Simulation summary

[DFT (PBEsol)] Pb3CdS2Se2 in R3m, -4.5% uniaxial strain along [11-20], other dimensions held: energy relative to the unstrained cell = 16.34 meV/atom, uniaxial stress, positive in tension = -4.857 GPa
[evGW0@r²SCAN] CaMgO2 in P4/nmm: calculated band gap = 5.08 eV
[PET-OMAD-S+D3(BJ) (machine-learned potential)] In2Mg2Se3Te2 in P-3m1: elastic constant C11 = 64.46 GPa, elastic constant C12 = 36.64 GPa, elastic constant C13 = 23.51 GPa, elastic constant C33 = 80.50 GPa, elastic constant C44 = 4.34 GPa
[r2SCAN meta-GGA] V2HfTaN4 in Pmm2: density = 10.72 g/cm³, mean distance to the nearest neighbour = 2.134 Å, lattice constant a = 2.897 Å, lattice constant b = 5.540 Å, lattice constant c = 4.994 Å, mean distance from the Hf site to its 6 nearest neighbours = 2.204 Å